## methylated a-SiO2 representing SiOCH, with surface densities of 2.8 nm⁻² for Si-CH3 and 1.4 nm⁻² for OH, H2 adsorbed on a full inhibitor layer of (dimethylamino)trimethylsilane (bound by SiMe3(NMe2) + H* → SiC3H9* + C2H7N; 0.7 per nm²), at a gas pressure of 10 Pa, in a 1.45 nm² simulation cell
transition-state theory on ωB97M-V//r²SCAN+rVV10 results
remark: r2SCAN+rVV10 missed its lab check on layers' densities and losses; one patch of a glass that a learned potential made; the slab may have a lower form
common logarithm of the fraction of sites occupied by the intact molecule at equilibrium at 250 °C, disregarding reactions: -6.6

## a-TiO2 (4.1 OH/nm²), MoO2Cl2 adsorbed on a full inhibitor layer of acetylacetone (enol) (bound by Hacac + OH* → C5H7O2* + H2O; 2.0 per nm²), at a gas pressure of 10 Pa, in a 1.46 nm² simulation cell
transition-state theory on rev-vdW-DF2//r²SCAN+rVV10 results
remark: not checked against measurements; one patch of a glass that a learned potential made; with estimated vibrations
common logarithm of the fraction of sites occupied by the intact molecule at equilibrium at 400 °C, disregarding reactions: -6.4

## amorphous Al2O3 with 7.2 OH per nm², methanesulfonic acid adsorbed, 1.11 nm² cell, gas at 10 Pa
transition-state theory on r²SCAN+rVV10 results
remark: not checked against measurements; one patch of a glass that a learned potential made; the slab has a lower form
common logarithm of the fraction of sites occupied by the intact molecule at equilibrium at 250 °C, disregarding reactions: -0.5

## OH-terminated a-Ta2O5 (4.7 groups/nm²) following O–H* + Ru(C5H4C2H5)2(g) → O–Ru(C5H4C2H5)* + C5H5C2H5(g), H2 adsorbed, at a gas pressure of 10 Pa, in a 1.27 nm² simulation cell
transition-state theory on r²SCAN+rVV10 results
remark: not checked against measurements; one patch of a glass that a learned potential made; the adsorbed molecule has a nearly broken bond; the slab has a lower form
common logarithm of the fraction of sites occupied by the intact molecule at equilibrium at 250 °C, disregarding reactions: -6.3

## a-Si3N4 with 4.3 NH2/nm² and 4.3 NH/nm², MoCl5 adsorbed on a full inhibitor layer of butylamine (bound by BuNH2 → C4H11N*; 1.7 per nm²), at a gas pressure of 10 Pa, in a 1.16 nm² simulation cell
transition-state theory on r²SCAN+rVV10 results
remark: not checked against measurements; one patch of a glass that a learned potential made; the slab has a lower form; with estimated vibrations
common logarithm of the fraction of sites occupied by the intact molecule at equilibrium at 400 °C, disregarding reactions: 0.0

## a-HfO2 (6.7 OH/nm²), bis(cyclopentadienyl)dimethylhafnium adsorbed on a full inhibitor layer of butanethiol (bound by BuSH + OH* → C4H9S* + H2O; 3.3 per nm²), at a gas pressure of 10 Pa, in a 1.19 nm² simulation cell
transition-state theory on optB88-vdW//r²SCAN+rVV10 results
remark: not checked against measurements; one patch of a glass that a learned potential made; with estimated vibrations
common logarithm of the fraction of sites occupied by the intact molecule at equilibrium at 250 °C, disregarding reactions: -5.8

## bare Cu(111), HfCl4 adsorbed on a full inhibitor layer of 1-octanethiol (bound by OctSH → C8H17S* + ½ H2; 6.1 per nm²), 1.48 nm² cell, gas at 10 Pa
transition-state theory on r²SCAN+rVV10 results
remark: not checked against measurements; with estimated vibrations
common logarithm of the fraction of sites occupied by the intact molecule at equilibrium at 250 °C, disregarding reactions: -10.7

## bare Mo(110), tricarbonyl(trimethylenemethane)ruthenium adsorbed on a full inhibitor layer of 3-hexyne (bound by hexyne → C6H9* + ½ H2; 3.3 per nm²), less one molecule per cell,, 1.54 nm² cell, gas at 10 Pa
transition-state theory on optB88-vdW//r²SCAN+rVV10 results
remark: not checked against measurements; with estimated vibrations
common logarithm of the fraction of sites occupied by the intact molecule at equilibrium at 250 °C, disregarding reactions: -1.6

## Cu2O(100) with bridging OH at an areal density of 5.6/nm², standing in for copper's native oxide, tricarbonyl(trimethylenemethane)ruthenium adsorbed on a full inhibitor layer of acetic acid (bound by AcOH + OH* → C2H3O2* + H2O; 5.6 per nm²), less one molecule per cell,, at a gas pressure of 10 Pa, in a 1.43 nm² simulation cell
transition-state theory on HSE06-D3(BJ)//r²SCAN+rVV10 results
remark: not checked against measurements; with estimated vibrations
common logarithm of the fraction of sites occupied by the intact molecule at equilibrium at 250 °C, disregarding reactions: -7.6

## clean TiN(100) surface, tricarbonyl(trimethylenemethane)ruthenium adsorbed on a full inhibitor layer of bis(dimethylamino)dimethylsilane (bound by SiMe2(NMe2)2 → SiC4H12N* + C2H6N*; 1.1 per nm²), at a gas pressure of 10 Pa, in a 1.78 nm² simulation cell
transition-state theory on rev-vdW-DF2//r²SCAN+rVV10 results
remark: not checked against measurements; its electronic state is in doubt; with estimated vibrations
common logarithm of the fraction of sites occupied by the intact molecule at equilibrium at 250 °C, disregarding reactions: -7.8

## m-ZrO2(-111) hydroxylated with 4.5 bridging OH nm⁻², bis(ethylbenzene)molybdenum adsorbed, at a gas pressure of 10 Pa, in a 1.33 nm² simulation cell
transition-state theory on HSE06-D3(BJ)//r²SCAN+rVV10 results
remark: not checked against measurements
common logarithm of the fraction of sites occupied by the intact molecule at equilibrium at 250 °C, disregarding reactions: -1.8

## Mo native oxide, modeled as a-MoO3 with 4.1 OH/nm², MoOF4 adsorbed, at a gas pressure of 10 Pa, in a 1.46 nm² simulation cell
transition-state theory on rev-vdW-DF2//r²SCAN+rVV10 results
remark: not checked against measurements; one patch of a glass that a learned potential made
common logarithm of the fraction of sites occupied by the intact molecule at equilibrium at 250 °C, disregarding reactions: -5.6

## bare W(110), bis(tert-butylimido)bis(dimethylamido)molybdenum adsorbed on a full inhibitor layer of butylphosphonic acid (bound by BuPO3H2 → PC4H10O3* + ½ H2; 5.4 per nm²), 1.48 nm² cell, gas at 10 Pa
transition-state theory on rev-vdW-DF2//r²SCAN+rVV10 results
remark: not checked against measurements; the reference layer relaxed to a lower form; with estimated vibrations
common logarithm of the fraction of sites occupied by the intact molecule at equilibrium at 250 °C, disregarding reactions: -10.7

## clean cobalt (0001) surface, bis(ethylcyclopentadienyl)ruthenium adsorbed on a full inhibitor layer of ethanol (bound by EtOH → C2H5O* + ½ H2; 5.4 per nm²), less one molecule per cell,, at a gas pressure of 10 Pa, in a 1.47 nm² simulation cell
transition-state theory on rev-vdW-DF2//r²SCAN+rVV10 results
remark: not checked against measurements; the reference layer relaxed to a lower form; with estimated vibrations
common logarithm of the fraction of sites occupied by the intact molecule at equilibrium at 250 °C, disregarding reactions: -10.6

## AlN(0001) slab in which three of every four top aluminum atoms carry NH2 and the fourth carries NH3, MoOCl4 adsorbed, at a gas pressure of 10 Pa, in a 1.00 nm² simulation cell
transition-state theory on HSE06-D3(BJ)//r²SCAN+rVV10 results
remark: not checked against measurements; an electron probably moves on adsorption; its electronic state is in doubt; the adsorbed molecule is an ion; the polar slab has an unscreened field
common logarithm of the fraction of sites occupied by the intact molecule at equilibrium at 250 °C, disregarding reactions: -6.4

## bare Pt(111), MoCl5 adsorbed on a full inhibitor layer of acetic acid (bound by AcOH → C2H3O2* + ½ H2; 7.2 per nm²), less one molecule per cell,, 1.67 nm² cell, gas at 10 Pa
transition-state theory on rev-vdW-DF2//r²SCAN+rVV10 results
remark: not checked against measurements; each molecule is taken to wait as the bound ion; the adsorbed precursor is ionized, so this holds only at about one per cell; with estimated vibrations
common logarithm of the fraction of sites occupied by the intact molecule at equilibrium at 400 °C, disregarding reactions: -4.4